First-principles data

[HISS] CsScS2 (P63/mmc), (11-20) surface, 9.6 Å film: ionisation energy = 4.69 eV
[DFT-r2SCAN] CsAgS3 (C2/c), (001) surface, 10.3 Å film: ionisation energy = 4.74 eV
[vdW-DF3-opt1] Rb3Cd2Cl7 (I4/mmm), (001) surface, 13.1 Å film: ionisation energy = 6.09 eV
[WC] silicon monoarsenide, neutral missing Si atom (VSi) (site 3 of 3) in a sheet, 36-atom cell: ionisation energy = 5.10 eV
[HISS] rhombohedral rubidium hexafluorobismuthate(11-20) slab (R-3), 3.9 Å film: ionisation energy = 12.15 eV
[DFT-r2SCAN] InCrO3 (Pnma), (001) surface, 5.2 Å film (remark: not the ground state): ionisation energy = 5.18 eV
[r2SCAN+rVV10] Sb6STe8 (Cm), sheet, 2 layers (remark: doubtful): ionisation energy = 5.14 eV
[HISS] RhSbSe4, As replacing Se (AsSe) (next to 1 Rh and 2 Sb) in a sheet, 1 in 24: ionisation energy = 6.39 eV
[MVS] RbNaMgO2, (001) film, about 9 Å thick (on the ordered crystal's own axes): ionisation energy = 3.58 eV
[r2SCAN+SOC] orthorhombic K3F2Br(100) slab (Immm), 12.8 Å film: ionisation energy = 5.21 eV
[DFT-r2SCAN] SrAlSiH, (11-20)-oriented film, about 8 Å thick, with Cl for the outermost H: ionisation energy = 4.46 eV
[DFT (LDA)] CdHg2Zn2Te5 (I-4m2), (100) surface, 8.9 Å film: ionisation energy = 5.18 eV
[TASK] monoclinic Hf2ZrSe4Te2 (Cm), ultrathin sheet, 1 layer: ionisation energy = 5.16 eV
[DFT-HSE06] ZrSSe (Pnma), (010) surface, 5.8 Å film: ionisation energy = 5.44 eV
[DFT-HSE06] monoclinic ScGaN2(010) slab (Cm), 6.7 Å film: ionisation energy = 4.84 eV
[DFT (LDA)] rhombohedral Li4ZnN2(11-20) slab (R-3m), 5.4 Å film: ionisation energy = 4.05 eV
[DFT-PBEsol] rhombohedral B2PSb(11-20) slab (R3m), 6.9 Å film: ionisation energy = 5.14 eV
[DFT-PBEsol] NaAlP2Se6, As replacing P (AsP) in a sheet, 12.5% As: ionisation energy = 6.13 eV
[HISS] tetragonal SrHN(110) slab (I4mm), 15.9 Å film: ionisation energy = 3.22 eV
[DFT-r2SCAN] tetragonal SrCu2SiS4(100) slab (I-42m), 6.1 Å film: ionisation energy = 5.03 eV
[DFT-r2SCAN] alpha-osmium tetraphosphide(010) slab, 14.0 Å film: ionisation energy = 5.61 eV
[DFT (LDA)] CsLiPbSe2, (001) film, about 10 Å thick (on the ordered crystal's own axes): ionisation energy = 4.01 eV
[DFT-PBEsol] orthorhombic Ag2SnTe3(110) slab (Cmc2_1), 6.7 Å film: ionisation energy = 4.99 eV
[r2SCAN+rVV10] rhombohedral La2CoCuO6(11-20) slab (R-3), 10.9 Å film (remark: doubtful): ionisation energy = 5.56 eV